Calculated properties

monoclinic B1 Ru1 W1 (space group #12) by r2SCAN → reflection dip wavelength λ_dip 700 nm, dip reflectivity R_dip 52 %
hexagonal Ag3 In4 (space group #191) by r2SCAN → N(EF) 0.36 per eV per atom
tetragonal Al8 Cu4 Sm1 (space group #139) by r2SCAN (remark: metallic, and in good metals electrons carry most of the heat) → B/G ratio 1.54, P-wave velocity VP 6.34 km s⁻¹, speed of sound (transverse waves) 3.74 km s⁻¹, vm 4.14 km s⁻¹, Debye temp. 499 K, theoretical minimum κL 1.3 W/m-K
triclinic Cu2 O7 V2 (space group #2) by r2SCAN → density-of-states mass of conduction electrons 9.3 mₑ, effective density of states at the conduction band edge at room temperature 7.1e+20 per cm³, energy offset of the next same-spin conduction band 0.14 eV, hole eff. mass 4.4 mₑ, mh* (DOS) 5.9 mₑ, valence band effective density of states Nv at room temperature 3.6e+20 per cm³
Ag2NiTi2S6 (space group P-31m) by r2SCAN → avg. Bader charge (Ag) 0.53 e, avg. Bader charge (Ni) 0.87 e, avg. Bader charge (Ti) 1.86 e, avg. Bader charge (S) -0.94 e
orthorhombic Ge1 Ti1 (space group #62) by r2SCAN → V/N 15.9 Å3/atom
Sc6Cu5Ag (space group Cmmm) by r2SCAN → n(Sc 3d) per atom summed over filled states 1.9, centre of gravity of the occupied Sc 3d states with respect to the Fermi energy -1.86 eV, n(Cu 3d) per atom summed over filled states 9.7, centre of gravity of the occupied Cu 3d states with respect to the Fermi energy -3.32 eV, n(Ag 4d) per atom summed over filled states 9.7, centre of gravity of the occupied Ag 4d states with respect to the Fermi energy -5.67 eV
monoclinic Ca3 Sn7 Zn2 (space group #10) by r2SCAN → hyperbolic bandwidth 0.00 eV, average interband dielectric loss factor ε″ over the 800–2500 nm band 50
monoclinic Na3 Pa1 Pu2 Te6 (space group #12) by r²SCAN+rVV10 → avg. Bader charge (Na) 0.86 e, avg. Bader charge (Pa) 1.90 e, avg. Bader charge (Pu) 1.52 e, avg. Bader charge (Te) -1.25 e
monoclinic I4 K1 Rb1 Tl2 (space group #10) by r²SCAN+rVV10 → electron effective mass along a 0.34 mₑ, conduction-band effective mass along b 0.34 mₑ, conduction-band effective mass normal to the (001) plane 1.2 mₑ
cubic Ga1 Zn1 Zr6 (space group #200) by r2SCAN → real dielectric function ε1(633 nm) -8.6, optical dielectric constant (imaginary part, 633 nm) 25
HfTiInC (space group P63mc) by r2SCAN → ρλ along the worst axis 79.1 ×10⁻¹⁶ Ω m²
InS2BrO8 (space group C2/m) by r2SCAN → abs(CQ) for S 2.08 MHz, highest zero-field quadrupole resonance frequency of the S nuclei 1.20 MHz, Vzz at the Br nucleus 159 ×10²¹ V/m², electric field gradient asymmetry η at the bromine nucleus 0.01, abs(CQ) for Br 1187 MHz, highest zero-field quadrupole resonance frequency of the Br nuclei 594 MHz
triclinic Cl1 O4 Ru1 Sr1 (space group #2) by r2SCAN → electron band mass 6.70 mₑ
hexagonal Al6 Ga2 Ir1 (space group #189) by r2SCAN → Vzz at the Ga nucleus 7.21 ×10²¹ V/m², electric field gradient asymmetry η at the gallium nucleus 0.01, abs(CQ) for Ga 29.8 MHz, highest zero-field quadrupole resonance frequency of the Ga nuclei 14.9 MHz
BaIr2As2 (space group C2/c) by r2SCAN → abs(CQ) for As 54.8 MHz, highest zero-field quadrupole resonance frequency of the As nuclei 29.7 MHz
orthorhombic Ga1 S2 Y4 (space group #63) by r2SCAN → minimum yttrium–sulfur bond distance d_min 2.69 angstrom, minimum yttrium–gallium bond distance d_min 2.94 angstrom
hexagonal Al3 Au1 Ti2 (space group #194) by r2SCAN → μ_Ti 0.63 μ_B
monoclinic C6H13NO4 (space group #13) by HSE06 → calculated smallest direct gap 5.07 eV, bandgap calculated with spin–orbit coupling (SOC) 4.96 eV
monoclinic K2 Pb1 S4 Zn2 (space group #12) by r²SCAN+rVV10 shifted to the HSE06 gap → calculated optical absorption onset relative to Eg 0.87 eV, direct absorption edge (α = 10 μm⁻¹) 3.84 eV, direct-transition absorption coefficient α(589 nm) 0.00 per μm, ideal PCE at 0.5 μm absorber thickness (direct transitions only) 3.3 %
tetragonal Ag1 Fe1 Hf2 (space group #123) by r2SCAN → elastic constant C11 194 GPa, elastic constant C12 73.6 GPa, elastic constant C13 111 GPa, elastic constant C33 167 GPa, elastic constant C44 51.0 GPa, elastic constant C66 31.5 GPa
orthorhombic GeS2 by r²SCAN+rVV10 → effective hole mass parallel to a 6.6 mₑ, m*h,∥c 7.5 mₑ, effective mass of holes in the b direction 10 mₑ
YRh3 (space group R-3m) by r2SCAN → formation energy per atom -0.59 eV/atom
Rb3La2YSe6 (space group C2/m) by r²SCAN+rVV10 → formation energy per atom -2.07 eV/atom
tetragonal Pd4 Sc1 Sn3 Sr2 (space group #115), 119Sn Mössbauer parameters by r2SCAN → average Mössbauer isomer shift (IS) referenced to CaSnO3 or SnO2 1.74 mm/s
wurtzite CdS (space group P63mc) by GW (G0W0 from r²SCAN) → calculated smallest direct gap 2.48 eV, quasiparticle renormalization factor Z at the VBM 0.77, quasiparticle weight at the conduction band minimum 0.81, bandgap calculated with spin–orbit coupling (SOC) 2.47 eV, calculated SOC-corrected minimum direct gap 2.47 eV [measured: band gap 2.42 eV (wurtzite, at Γ), band gap 2.4 eV (295 K)]
tetragonal Al8 Cu4 Sr1 (space group #139) by r2SCAN → N(EF) 0.21 per eV per atom
tetragonal La4 S5 Y1 (space group #87) by r2SCAN → modulus of rigidity 42.1 GPa, elastic modulus 109 GPa, Poisson coefficient 0.29, density ρ 5.42 g/cm^3, hydrostatic bulk modulus 86.7 GPa, elastic anisotropy index Aᵁ 2.4
C12H19BiN2O4S (space group Pc) by r²SCAN+rVV10 → elastic constant C46 -0.1 GPa
orthorhombic Ga1 Ir6 Sc5 (space group #71) by r2SCAN → reflection dip wavelength λ_dip 400 nm, dip reflectivity R_dip 33 %
monoclinic Cd2 Na3 O6 Rh1 (space group #12) by r2SCAN → minimum rhodium–oxygen bond distance d_min 1.97 angstrom, minimum cadmium–oxygen bond distance d_min 2.29 angstrom, minimum sodium–oxygen bond distance d_min 2.32 angstrom
monoclinic Ba1 O12 Sn4 Sr3 (space group #6) by r²SCAN with spin–orbit coupling → hole-band spin splitting 0.00 meV, spin splitting of the conduction band 0.00 meV